Computed values

* decomposition of adsorbed CH2C(C)CH2 to adsorbed CH2CCH2 and adsorbed atomic carbon over the Mo/N-terminated (001) surface of β-Mo2N: r2SCAN+rVV10//rev-vdW-DF2 (remark: the same calculation in rev-vdW-DF2 missed its lab check) activation barrier from the adsorbed reactant 2.08 eV
* decomposition of surface-bound AlF3 to surface-bound AlF2 and fluorine adatom on Ir(111): RPBE//rev-vdW-DF2 activation barrier from the adsorbed reactant 1.06 eV, energy of the transition state relative to the gas-phase reactant 0.58 eV
* Ru(CH2CHCHCH2)(CO)2* fragmentation step giving Ru(CO)2* + CH2CHCHCH2* on an Ru(0001) slab: RPBE//rev-vdW-DF2 (remark: the saddle has no imaginary mode on a rigid slab) activation barrier from the adsorbed reactant 0.63 eV
* elementary step C2H4* → CH2CH* + H* on CH3C-covered Rh(111) with 6.0 preadsorbed CH3C per nm², slab area 1.01 × 10⁻¹⁴ cm² per cell: rev-vdW-DF2 (remark: this method missed its lab check on clean surfaces' barriers) activation barrier from the adsorbed reactant 0.60 eV, reverse activation barrier from the separately adsorbed products 0.70 eV, energy of the transition state less that on the clean surface, both relative to the gas 0.49 eV
* the reaction MoF* → Mo* + F* on Mo(110) precovered with 10.7 F per nm², 1.12 nm² cell: r2SCAN+rVV10//rev-vdW-DF2 (remark: the same calculation in rev-vdW-DF2 missed its lab check on clean surfaces' barriers; the layer rearranges into a higher form than its reference, and a lower one may exist; the layer has a lower arrangement that the search missed; the saddle has no imaginary mode on a rigid slab) activation barrier from the adsorbed reactant 0.41 eV, reverse activation barrier from the separately adsorbed products 0.19 eV
* reaction SiCH3* → CH3* + Si* on Si-terminated hexagonal MoSi2(10-11): RPBE//rev-vdW-DF2 activation barrier from the adsorbed reactant 1.57 eV
* surface reaction AlH(CH3)2(a) → AlH(CH3)(a) + CH3(a) on Al-terminated θ-CuAl2(001) prefunctionalized with 2.2 acac groups/nm², 1.83 nm² cell, acac: acetylacetonate: r2SCAN+rVV10//rev-vdW-DF2 (remark: the same calculation in rev-vdW-DF2 missed its lab check on clean surfaces' barriers; the surface itself rearranges; the layer rearranges into a lower form than its reference; the layer has a lower arrangement that the search missed; counts from the reactant's rearranged layer) activation barrier from the adsorbed reactant 0.06 eV
* C2H4* → CH2CH* + H* on the Si/Ti-terminated C54-TiSi2(131) surface (lattice parameters a < b < c): RPBE//rev-vdW-DF2 (remark: the barrier may be too low, as DFT didn't follow the whole path) activation barrier from the adsorbed reactant 0.94 eV, energy of the transition state relative to the gas-phase reactant 0.29 eV
* surface reaction Co(CH2CHCH)(CO)3_ads → Co(CO)3_ads + CH2CHCH_ads on CoSi2(111), Si termination: r2SCAN+rVV10//rev-vdW-DF2 (remark: the same calculation in rev-vdW-DF2 missed its lab check; further bonds break past the saddle) activation barrier from the adsorbed reactant 0.44 eV
* Cu(111): C2H2* → 2 CH*: r2SCAN+rVV10//rev-vdW-DF2 (remark: the same calculation in rev-vdW-DF2 missed its lab check; the saddle has no imaginary mode on a rigid slab) activation barrier from the adsorbed reactant 2.15 eV, energy of the transition state relative to the gas-phase reactant 0.24 eV
* *AlH(CH3)2 → *Al(CH3)2 + *H on the Al/Sc-terminated Al3Sc(111) facet: rev-vdW-DF2 (remark: this method missed its lab check) activation barrier from the adsorbed reactant 0.00 eV, energy of the transition state relative to the gas-phase reactant -1.62 eV
* SiH2F2_ads → SiHF2_ads + H_ads on silicon-terminated NbSi2(10-12): optB88-vdW//rev-vdW-DF2 (remark: the same calculation in rev-vdW-DF2 missed its lab check) activation barrier from the adsorbed reactant 0.09 eV, energy of the transition state relative to the gas-phase reactant -0.62 eV
* Al(CH3CH(CH2)CH3)* → Al* + CH3CH(CH2)CH3* on Al-terminated RuAl(100): optB88-vdW//rev-vdW-DF2 (remark: the same calculation in rev-vdW-DF2 missed its lab check) activation barrier from the adsorbed reactant 0.05 eV